r2SCAN on HSE06 geometries predicts that B on Si's site next to interstitial Cr in diamond cubic Si in Fd-3m (charge 0, spin 5/2, about C3v symmetry, nucleus: Si with 1 B at 2.07 Å and 3 Si at 2.39 Å, 4.31 Å from the atom with the most spin) has a site spin magnetisation (Voronoi-cell integration) of 0.007 electrons.